DFT results

## TiTaTe4 (P-3m1), neutral Ta-on-Te antisite (next to 3 Ta), 24-atom cell, from the pure elements
vdW-DF-C09 results
remark: doubtful: it includes the strain energy of another functional's geometry
E_f: 2.65 eV

## IrCu (R-3m), neutral B interstitial, 32-atom cell
DFT-PBE results
density of states N(E) averaged over approximately EF ± 0.4 eV: 0.864 states/eV per atom

## W2S3Se (Pmc21), sheet, 1 layer
HSEsol results
remark: doubtful
VBM depth below vacuum: 6.18 eV

## triclinic In3Al2As4Sb (P1)
DFT-PBE results
calculated largest Eg near the Fermi energy: 0.279 eV
calculated energy of the lowest unoccupied state relative to the highest occupied state: 0.279 eV

## 211 MAX phase Nb2AlC
DFT-PBEsol results
density of states N(E) averaged over approximately EF ± 0.2 eV: 0.402 states/eV per atom

## BaSrSi4 (P2/m), As substituting for Si (site 1 of 2), 1 in 16
DFT-PBE results
remark: doubtful: it includes the strain energy of another functional's geometry
substitution energy E_sub: -0.04 eV

## RuCo5Al6 (P4/mmm), neutral Al-on-Co antisite (site 2 of 3), 24-atom cell
DFT-PBE results
density of states N(E) averaged over approximately EF ± 0.4 eV: 0.464 states/eV per atom
near-EF spin polarization: 6.83 %
net spin magnetic moment per cell: 0.862 μ_B
largest atomic spin magnetic moment: 0.177 μ_B

## rhombohedral Al2AsSb(11-20) surface (R3m), 8.5 Å thick film
DFT-PBE results
mean nearest-neighbor separation: 2.521 Å
z_max − z_min of the slab's atomic positions: 7.283 Å
smallest interatomic separation: 2.458 Å